the gas-phase dissociation SiCpF2⁺ (rearranged) → SiCpF⁺ + F by ωB97M-V//ωB97X-D3(BJ) (remark: not checked against measurements) => ΔE_diss(0 K) 5.88 eV
gas-phase dissociation AlMe(tBu)⁻ → AlMe + tBu⁻ by ωB97M-V//ωB97X-D3(BJ) (remark: not checked against measurements) => ΔE_diss(0 K) 2.42 eV